First-principles data

Q: What does r2SCAN give for interstitial B in Rh (Fm-3m) (most stable site, B next to 6 Rh, B taken from α-rhombohedral B) (remark: this method missed its lab check on heats of solution)?
A: The dissolution energy neglecting zero-point vibrations is -0.21 eV.

Task: estimate the LDA on r2SCAN+rVV10 geometries result for a free-standing (001) film of 2 cation layers cut from polar orthorhombic (Pca21) ZrO2 (polar axis c, bare, faces named by its polarization as cut) (remark: not checked against measurements; the film left that phase as it relaxed, and what it became depends on the search).
Answer: surface excess energy per unit area relative to the parent crystal, averaged over both sides 1.550 J/m^2, energy above the bulk monoclinic (P21/c) polymorph 1330.9 meV per cation and electron potential energy in vacuum outside the positive polar surface minus that outside the negative one 0.00 eV

Task: estimate the r2SCAN+rVV10 with PBEsol's Born charges and ε∞ result for a perovskite cell of 8 CaTiO₃ units with 4 of its titanium atoms replaced by hafnium (one quasi-random cell, stress-free, space group P1, pseudocubic axes a ≤ b ≤ c, single domain at 0 K and fixed strain) (remark: this method missed its lab check; the cell is polar, so this may be a frozen ferroelectric's response; r2SCAN+rVV10 overestimates undoped CaTiO3's permittivity).
Answer: isotropic average of the static dielectric tensor 43.1, static dielectric constant along a 49.7, static ε_r along b 42.8 and c-axis static dielectric constant 36.8

Task: estimate the TASK result for a C dangling bond back-bonded to three Si atoms near the SiO₂/4H-SiC(11̄00) interface (1.4 Å into the 4H-SiC from interface 2) (remark: one site in one model; the same calculation in HSE06 failed its lab check).
Answer: thermodynamic transition level ε(0/-1) relative to the 4H-SiC valence band maximum 1.28 eV

Q: What does DD-PBE0 on HSE06 geometries give for substitutional cobalt (Co_Si) in Si (charge -1, spin 1, about Cs symmetry, nucleus: Si with 4 Si at 2.34 to 2.36 Å, 5.93 Å from the atom with the most spin)?
A: The N↑ − N↓ in the atom's Voronoi cell is 0.019 electrons.

Task: estimate the HSE06 on r2SCAN geometries result for an O atom (bonded to 3 In; to 3 In and 1 Zn without the defect; 3.07 Å from the defect) at an O vacancy holding two H (charge +2; as one H on metal and a hydroxyl; the missing O was bonded to 2 In and 1 Zn; nearest metals Zn at 1.9 Å, In at 2.0 Å, In at 2.3 Å, In at 3.2 Å and In at 3.4 Å) in amorphous In-Zn oxide (In:Zn = 1:1) (remark: such values missed their lab check; a learned potential made the glass).
Answer: ¹⁷O NMR quadrupolar coupling parameter C_Q 5.55 MHz

Task: estimate the r2SCAN result for an O atom (bonded to 4 Zn; 3.02 Å from the defect) at an O vacancy (charge 0; the missing O was bonded to 1 In and 3 Zn; nearest metals In at 1.2 Å, Zn at 2.0 Å, Zn at 2.4 Å, Zn at 2.8 Å and Zn at 3.3 Å) in amorphous In-Ga-Zn-O (In:Ga:Zn = 3:1:1) (remark: such values missed their lab check; a learned potential made the glass; the sign means little, as η is near 1).
Answer: ¹⁷O NMR quadrupolar coupling parameter C_Q -0.93 MHz and η_Q 0.92

Q: What does scalar-relativistic MP2 give for the isolated neutral C–Ru diatomic system (lowest electronic state found, classical scattering by the repulsive part of the potential, by centre-of-mass energy) (remark: not checked against measurements; far from CCSD(T), as second order isn't enough)?
A: The transport cross-section σ_tr at E = 100 eV is 2.29 Å², the transport cross-section σ_tr at E = 300 eV is 1.43 Å², the transport cross-section σ_tr at E = 1000 eV is 0.685 Å² and the transport cross-section σ_tr at E = 3000 eV is 0.302 Å².

Task: estimate the LDA result for a SrTiO₃/CaZrO₃ superlattice (perovskite structure, (110) orientation) (1 and 1 cation planes in turn, stress-free, space group Ccc2, pseudocubic axes a ≤ b, single domain at 0 K and fixed strain) (remark: the same calculation in r2SCAN+rVV10 missed its lab check; the cell is polar, so this may be a frozen ferroelectric's response; omits the quantum motion that keeps real SrTiO3 non-polar).
Answer: minimum eigenvalue of the total (electronic + ionic) dielectric tensor 22.8, intermediate principal static dielectric constant 42.5 and static dielectric constant κ along the highest-permittivity principal axis 49.9

Task: estimate the r2SCAN+rVV10 result for 6.25 cat% Al-doped t-HfO₂ (P42/nmc) with charge-compensating vacancies on 1.56% of the oxygen sites and dopants filling, one after another, neighboring cation layers normal to the polar-phase b axis (stress-free, Hf30Al2O63 cell) (remark: not checked against measurements).
Answer: pseudocubic short-axis length 5.043 Å, intermediate axis length of the pseudocubic unit cell 5.051 Å and largest of the three pseudocubic cell lengths 5.156 Å

Q: What does HSE06 on r2SCAN geometries give for an In atom (bonded to 6 O at 2.09 to 2.39 Å) in amorphous In-Ga-Zn-O (In:Ga:Zn = 2:1:3) (defect-free, quenched sample 1) (remark: such values missed their lab check, which had only other elements; a learned potential made the glass)?
A: The ¹¹⁵In NMR quadrupolar coupling parameter C_Q is 116 MHz.

Q: What does HSE06 on r2SCAN geometries give for an H atom (neighbours In at 1.92 Å (which has 3 O), In at 1.93 Å (4 O); nearest O at 2.59 and 2.63 Å) at an O vacancy holding one H (charge 0; as H on metal; the missing O was bonded to 2 In and 1 Zn; nearest metals In at 1.8 Å, In at 2.0 Å, In at 2.6 Å, Ga at 3.2 Å and Ga at 3.3 Å) in a-InGaZnO₄ cooled at a rate of 270 × 10¹² K/s (remark: a learned potential made the glass; this form is never the stable one in HSE06)?
A: The N_s↑ − N_s↓ in the atom's PAW sphere is 0.015 electrons.

Task: estimate the r2SCAN+rVV10 result for acetylacetone (enol) adsorbed on amorphous Al₂O₃ film surface with an areal OH density of 7.2/nm² (1.11 nm² cell) (remark: not checked against measurements; one patch of a glass that a learned potential made; the slab has a lower form).
Answer: molecular adsorption energy (negative if bound) -1.44 eV

Q: What does transition-state theory on rev-vdW-DF2//r2SCAN+rVV10 give for the reaction HfCp(NMe2)3 → Hf(NMe2)3* + C5H5* (HfCp(NMe2)3 = (cyclopentadienyl)tris(dimethylamido)hafnium) on clean Co(0001) (0.84 nm² cell, gas at 10 Pa) (remark: this method missed its lab check on sticking probabilities; crowded by its periodic images; from a constrained structure, not a true saddle; with estimated vibrations)?
A: The log10 of the first-order rate constant for reaction of the adsorbed species, in s⁻¹, at 250 °C is 12.3.

Q: What does PBEsol give for diffusion of the Al vacancy along the Σ9 (221)[1-10] symmetric tilt grain boundary in CsCl-type RuAl (remark: not checked against measurements; not relaxed in its magnetic state)?
A: The defect formation energy at the boundary minus that of the same defect in bulk RuAl is -1.22 eV.

Q: What does ωB97M-V//ωB97X-D3(BJ) give for gaseous Fe(allyl)2 (name: bis(allyl)iron) (remark: a ground state's spin is unsure)?
A: The Fe 3d AO contribution to the excess-electron MO (optimized anion) is 66 %, the C 2p AO contribution to the excess-electron MO (optimized anion) is 21 %, the Fe 4s AO contribution to the excess-electron MO (optimized anion) is 10 % and the rms radius of the added electron's orbital at the anion equilibrium geometry is 1.5 Å.

Task: estimate the PBEsol on r2SCAN geometries result for vacancy-mediated manganese diffusion in TiC (Fm3̄m, No. 225) (on C's site, paired with a vacancy of C) (remark: the same calculation in r2SCAN missed its lab check; a lower path may be missing).
Answer: diffusion activation energy at constant vacancy concentration 1.22 eV

Task: estimate the r2SCAN+rVV10 result for Fe single atom + V_S(top) in free-standing GaS monolayer (where it lands from above).
Answer: atoms-in-molecules (AIM) charge on Fe 0.12 e, Hirshfeld spin population of Fe, N↑ − N↓ 2.52 μ_B, total spin magnetic moment 2 μ_B and r_min(Fe–Ga) 2.39 Å

Q: What does optB88-vdW//rev-vdW-DF2 give for CH₃NH₂* dissociation to CH₃NH* + H* on the NiSi(111) surface exposing both Ni and Si (remark: the same calculation in rev-vdW-DF2 missed its lab check)?
A: The E_TS − E_IS, with the adsorbed reactant as initial state is 0.78 eV and the transition-state energy referenced to the vapour-phase reactant is -0.67 eV.

Q: What does ωB97M-V//ωB97X-D3(BJ) give for gaseous In(C5Me5)Me (name: methyl(pentamethylcyclopentadienyl)indium) (remark: a structure keeps a stray imaginary mode)?
A: The carbon 2p content of the orbital containing the added electron in the rearranged negative ion is 36 %, the indium 5s content of the orbital containing the added electron in the rearranged negative ion is 32 %, the indium 5p content of the orbital containing the added electron in the rearranged negative ion is 21 %, the carbon 2s content of the orbital containing the added electron in the rearranged negative ion is 5 % and the r.m.s. radius of the captured electron's orbital in the anion after structural rearrangement is 2.3 Å.

Q: What does DD-PBE0 give for one N atom replacing one O atom in amorphous In-Ga oxide (In:Ga atomic ratio 1:1) (at an O site originally bonded to Ga at 1.82 Å, In at 2.03 Å, Ga at 2.11 Å, Fermi level at the conduction band minimum, against ½N2 and ½O2) (remark: a learned potential made the glass; not checked against measurements, and a related check on crystals missed; one site in one model; includes a lasting rearrangement of the glass)?
A: The defect formation energy, q = -1 is 3.23 eV.

Task: estimate the ωB97M-V//r2SCAN+rVV10 result for the reaction Ga* + 3 F* + Hhfac(g) → Ga vacancy + GaF2(hfac)(g) + HF(g) at a top Ga atom (originally bonded to 6 F) on GaF3(01-12) at its sixfold site (2.01 nm² cell) (remark: r2SCAN+rVV10 missed its lab check on which materials etch).
Answer: energy change of the overall reaction per etched atom 3.55 eV

Q: What does r2SCAN+rVV10 give for (cyclopentadienyl)tris(dimethylamido)hafnium adsorbed on a full inhibitor layer of methanethiol (bound by MeSH → CH3S* + ½ H2; 8.1 per nm²) on clean W(110) (1.48 nm² cell) (remark: not checked against measurements)?
A: The molecular adsorption energy (negative if bound) is -0.75 eV.

Q: What does ωB97M-V//ωB97X-D3(BJ) give for the gas-phase dissociation AlH2(CF3)⁺ (rearranged) → AlH2⁺ + CF3 (remark: not checked against measurements)?
A: The 0 K dissociation energy is 0.77 eV.

Task: estimate the LDA result for Hf₀.₅Zr₀.₅O₂ (polar orthorhombic Pca2₁) doped with Gd on 6.25% of the cation sublattice and charge-balanced by vacancies on 1.56% of O sites ((111) film at 0% biaxial strain, one quasi-random Hf15Zr15Gd2O63 cell, uniform polarization reversal with oxygen crossing the cation planes, through Pbcm) (remark: the same calculation in r2SCAN+rVV10 missed its lab check; real films switch at far lower fields).
Answer: ideal coercive field from the steepest point of the switching energy profile, forward 18.3 MV/cm and E_c (intrinsic, max. path slope, backward) 17.3 MV/cm

Q: What does r2SCAN give for an interstitial Co atom in a-SiC:H with 42% H (charge 0, mean over cells) (remark: not checked against measurements; the glass is a bond-switching model; a lower path may be missing)?
A: The migration energy barrier to a distance of 10 Å, referenced to the lowest site is 2.24 eV.

Q: What does B3LYP-D4/C-PCM with no outer waters give for [Zr(C₂H₃O₂)(OH)(H₂O)₆]2+ in water (dodecahedral, singlet, ligand bound by 1 carboxyl O; ligand, in any protonation state: acetate)?
A: The r(O–H) for the most positive H is 0.972 Å, the zero-point energy is 562.4 kJ mol⁻¹ and the CN_Zr is 8.

Task: estimate the detailed balance with unit sticking on RPBE//rev-vdW-DF2 result for I atom adsorbed on the Al/Ni-terminated (110) surface of NiAl (remark: the same calculation in rev-vdW-DF2 missed its lab check on binding energies).
Answer: log10(k_d/s⁻¹) for desorption at 200 °C -8.5, log10(k_d/s⁻¹) for desorption at 300 °C -4.6 and log10(k_d/s⁻¹) for desorption at 400 °C -1.9

Q: What does transition-state theory on r2SCAN+rVV10 give for the reaction N-[C3H7Cl2Si]* + Hf(NMe2)4 → N-Hf(NMe2)3* + [C3H7Cl2Si]NMe2 (Hf(NMe2)4 = tetrakis(dimethylamido)hafnium) at a full inhibitor layer of trichloro(propyl)silane (bound by Si(nPr)Cl3 + H* → SiC3H7Cl2* + HCl; 2.6 per nm²) on amorphous Si3N4 with 4.3 NH2 and 4.3 NH per nm² (1.16 nm² cell, gas at 10 Pa) (remark: not checked against measurements; from a constrained structure, not a true saddle; its edge-sharing tetrahedra may be unusually reactive; one patch of a glass that a learned potential made; the final products' energy is unknown; the slab has a lower form; with estimated vibrations)?
A: The log10 of the site-normalized net reaction rate in s⁻¹ at 150 °C, with competing channels neglected is -65.1, the log10 of the site-normalized net reaction rate in s⁻¹ at 250 °C, with competing channels neglected is -54.0 and the log10 of the site-normalized net reaction rate in s⁻¹ at 350 °C, with competing channels neglected is -46.4.

Task: estimate the r2SCAN+rVV10 result for a surface Mo atom (bonded to 10 Mo, and to Ga of the adsorbate; level with the adsorbate-free surface's top heavy atom; one of 2 alike) beside the adsorbed product of the step GaMe3 → GaMe2* + Me* on clean Mo(110) (coverage 0.89 per nm²) (remark: the product may have lower forms).
Answer: shortest Mo–Mo bond length 2.65 Å, max. Mo-Mo bond distance 3.23 Å and d(Mo–Ga_ads) 2.63 Å

Q: What does optB88-vdW//r2SCAN+rVV10 give for the reaction [C5H13O2Si]* + Ru(PhEt)(Et-chd) → [C5H13O2Si]Ru(PhEt)* + Et-chd (Ru(PhEt)(Et-chd) = (1-ethyl-1,4-cyclohexadiene)(ethylbenzene)ruthenium) at a full inhibitor layer of trimethoxy(propyl)silane (bound by Si(nPr)(OMe)3 + H* → SiC5H13O2* + CH4O; 2.8 per nm²) on amorphous SiO₂ film surface with an areal OH density of 4.1/nm² (1.45 nm² cell) (remark: not checked against measurements; from a constrained structure, not a true saddle; one patch of a glass that a learned potential made; the constraint may raise the top; the slab has a lower form; the true top may be higher)?
A: The E_TS relative to the separated reactants is 1.94 eV.

Q: What does r2SCAN give for the (310) surface of Ir (Fm-3m) (15.8 Å slab, with a stepped cut in a cell of 7.19 × 7.19 Å at 115°, for the outermost Ir atom)?
A: The net Bader charge is -0.10 e and the minimum Ir-Ir distance is 2.559 Å.